First-principles data

triclinic BeGa2Te3Se (space group P1); PET-OMAD-S (machine-learned potential); Voigt–Reuss–Hill shear modulus: 25.20 GPa; Hill-averaged Young's modulus: 62.02 GPa; highest Gamma-point phonon wavenumber of the calculated cell: 475.8 cm-1; Poisson's ratio from the Hill-averaged bulk and shear moduli: 0.230; speed of sound (longitudinal, polycrystalline): 3.616 km s⁻¹; aggregate shear-wave velocity VS: 2.140 km s⁻¹
TiNbMo3Al (space group Amm2); PET-MAD-S 1.6 (machine-learned potential) (remark: doubtful: the cell is unstable against strain in DFT); Voigt–Reuss–Hill shear modulus: 53.58 GPa; Hill-averaged Young's modulus: 144.5 GPa; Poisson's ratio from the Hill-averaged bulk and shear moduli: 0.349; speed of sound (longitudinal, polycrystalline): 5.386 km s⁻¹; aggregate shear-wave velocity VS: 2.596 km s⁻¹; θD^el: 345.8 K
monoclinic CsInTe2 (space group C2); PET-OMAD-S (machine-learned potential); Voigt–Reuss–Hill shear modulus: 3.35 GPa; Hill-averaged Young's modulus: 8.94 GPa; Poisson's ratio from the Hill-averaged bulk and shear moduli: 0.334; speed of sound (longitudinal, polycrystalline): 1.777 km s⁻¹; aggregate shear-wave velocity VS: 0.887 km s⁻¹; θD^el: 80.98 K
rhombohedral CsRb2WO3F3 (space group R3); PET-OMat-S (machine-learned potential); Voigt–Reuss–Hill shear modulus: 13.38 GPa; Hill-averaged Young's modulus: 34.90 GPa; C11: 48.08 GPa; C12: 22.31 GPa; C13: 20.78 GPa; C33: 44.02 GPa
cubic NbCoCuAl (space group F-43m); PET-OMAD-S (machine-learned potential); Voigt–Reuss–Hill shear modulus: 43.63 GPa; Hill-averaged Young's modulus: 120.8 GPa; C11: 208.4 GPa; C12: 158.2 GPa; C44: 63.13 GPa; Poisson's ratio from the Hill-averaged bulk and shear moduli: 0.385
triclinic C2BrNO (space group P-1); rVV10; Voigt–Reuss–Hill shear modulus: 4.05 GPa; Hill-averaged Young's modulus: 10.60 GPa; Poisson's ratio from the Hill-averaged bulk and shear moduli: 0.307
Cd4SSe2Te (space group Pmm2); Stillinger-Weber (force field); Voigt–Reuss–Hill shear modulus: 28.55 GPa; Hill-averaged Young's modulus: 72.20 GPa; Poisson's ratio from the Hill-averaged bulk and shear moduli: 0.265; speed of sound (longitudinal, polycrystalline): 3.988 km s⁻¹; aggregate shear-wave velocity VS: 2.256 km s⁻¹; θD^el: 244.8 K
orthorhombic LaGaOTe2 (space group Pca21); SevenNet-l3i5 (machine-learned potential); Voigt–Reuss–Hill shear modulus: 16.82 GPa; Hill-averaged Young's modulus: 44.08 GPa; Poisson's ratio from the Hill-averaged bulk and shear moduli: 0.310; speed of sound (longitudinal, polycrystalline): 3.166 km s⁻¹; aggregate shear-wave velocity VS: 1.662 km s⁻¹; θD^el: 186.4 K
orthorhombic InGaAl2Sb4 (space group Pmm2); PET-MAD-S 1.6 (machine-learned potential); Voigt–Reuss–Hill shear modulus: 24.74 GPa; Hill-averaged Young's modulus: 63.29 GPa; Poisson's ratio from the Hill-averaged bulk and shear moduli: 0.279; HV (empirical estimate): 3.736 GPa; speed of sound (longitudinal, polycrystalline): 4.052 km s⁻¹; aggregate shear-wave velocity VS: 2.244 km s⁻¹
rhombohedral Mg2Zn3S2Se3 (space group R3m); PET-OMAD-S (machine-learned potential); Voigt–Reuss–Hill shear modulus: 22.01 GPa; Hill-averaged Young's modulus: 58.70 GPa; C11: 95.31 GPa; C12: 43.07 GPa; C13: 37.02 GPa; C33: 104.9 GPa
W2P3 (space group P-6m2); MACE-MPA-0 (machine-learned potential); Voigt–Reuss–Hill shear modulus: 80.64 GPa; Hill-averaged Young's modulus: 216.1 GPa; C11: 310.2 GPa; C12: 141.8 GPa; C13: 176.2 GPa; C33: 478.2 GPa
orthorhombic Ba3CaTe4 (space group Cmmm); PET-OMAD-S (machine-learned potential); Voigt–Reuss–Hill shear modulus: 18.12 GPa; Hill-averaged Young's modulus: 45.67 GPa; Poisson's ratio from the Hill-averaged bulk and shear moduli: 0.261; speed of sound (longitudinal, polycrystalline): 3.315 km s⁻¹; aggregate shear-wave velocity VS: 1.887 km s⁻¹; θD^el: 183.7 K
rhombohedral Cs2TeN2 (space group R-3m); PET-MAD-S 1.6+D3(BJ) (machine-learned potential); Voigt–Reuss–Hill shear modulus: 7.72 GPa; Hill-averaged Young's modulus: 19.24 GPa; C11: 22.87 GPa; C12: 8.62 GPa; C13: 4.16 GPa; C33: 34.83 GPa
trigonal GeBiSe3 (space group P-31m); MACE-MPA-0+D3(BJ) (machine-learned potential); Voigt–Reuss–Hill shear modulus: 15.22 GPa; Hill-averaged Young's modulus: 39.13 GPa; C11: 61.31 GPa; C12: 22.34 GPa; C13: 15.48 GPa; C33: 47.88 GPa
monoclinic CaPt3ZnAl (space group P2/m); PET-OMat-S (machine-learned potential); Voigt–Reuss–Hill shear modulus: 48.13 GPa; Hill-averaged Young's modulus: 127.7 GPa; Poisson's ratio from the Hill-averaged bulk and shear moduli: 0.326; speed of sound (longitudinal, polycrystalline): 4.117 km s⁻¹; aggregate shear-wave velocity VS: 2.091 km s⁻¹; θD^el: 266.0 K
rhombohedral CaMgS2O8 (space group R-3); PBEsol; Voigt–Reuss–Hill shear modulus: 35.90 GPa; Hill-averaged Young's modulus: 91.21 GPa; C11: 127.7 GPa; C12: 54.28 GPa; C13: 38.37 GPa
ScTaN2O (space group Fmm2); PBEsol; Voigt–Reuss–Hill shear modulus: 48.92 GPa; Hill-averaged Young's modulus: 129.4 GPa; Poisson's ratio from the Hill-averaged bulk and shear moduli: 0.323; speed of sound (longitudinal, polycrystalline): 5.085 km s⁻¹; aggregate shear-wave velocity VS: 2.602 km s⁻¹
Hf4BN3 (space group Pm-3m); PET-OMAD-S (machine-learned potential); Voigt–Reuss–Hill shear modulus: 159.6 GPa; Hill-averaged Young's modulus: 390.4 GPa; C11: 516.3 GPa; C12: 94.56 GPa; C44: 132.3 GPa; Poisson's ratio from the Hill-averaged bulk and shear moduli: 0.223
monoclinic Ca4Mg4SeSTe6 (space group Pm); PET-MAD-S 1.6 (machine-learned potential); Voigt–Reuss–Hill shear modulus: 8.53 GPa; Hill-averaged Young's modulus: 23.55 GPa; highest Gamma-point phonon wavenumber of the calculated cell: 320.9 cm-1; Poisson's ratio from the Hill-averaged bulk and shear moduli: 0.380; speed of sound (longitudinal, polycrystalline): 3.574 km s⁻¹; aggregate shear-wave velocity VS: 1.570 km s⁻¹
triclinic SrPbCl2I2 (space group P-1); rVV10; Voigt–Reuss–Hill shear modulus: 7.29 GPa; Hill-averaged Young's modulus: 19.78 GPa; Poisson's ratio from the Hill-averaged bulk and shear moduli: 0.356; speed of sound (longitudinal, polycrystalline): 2.624 km s⁻¹; aggregate shear-wave velocity VS: 1.240 km s⁻¹
rhombohedral ZnInAsSe (space group R3m); PBEsol; Voigt–Reuss–Hill shear modulus: 25.84 GPa; Hill-averaged Young's modulus: 67.52 GPa; C11: 98.09 GPa; C12: 40.89 GPa; C13: 34.79 GPa; C33: 106.1 GPa
Hg4At3Br5 (space group Cm); rVV10; Voigt–Reuss–Hill shear modulus: 5.65 GPa; Hill-averaged Young's modulus: 14.90 GPa; highest Gamma-point phonon wavenumber of the calculated cell: 197.4 cm-1; alloy formation enthalpy from the Cmc21 parent compounds HgAt2 and HgBr2: 7.073 meV/atom; Poisson's ratio from the Hill-averaged bulk and shear moduli: 0.320
orthorhombic Hf2N2Se (space group Immm); MACE-MPA-0 (machine-learned potential); Voigt–Reuss–Hill shear modulus: 51.71 GPa; Hill-averaged Young's modulus: 133.2 GPa; Poisson's ratio from the Hill-averaged bulk and shear moduli: 0.288; speed of sound (longitudinal, polycrystalline): 4.452 km s⁻¹; aggregate shear-wave velocity VS: 2.431 km s⁻¹; θD^el: 310.3 K
cubic ZrAuCuAl (space group F-43m); MACE-MPA-0 (machine-learned potential); Voigt–Reuss–Hill shear modulus: 34.39 GPa; Hill-averaged Young's modulus: 94.85 GPa; C11: 159.2 GPa; C12: 116.4 GPa; C44: 47.25 GPa; Poisson's ratio from the Hill-averaged bulk and shear moduli: 0.379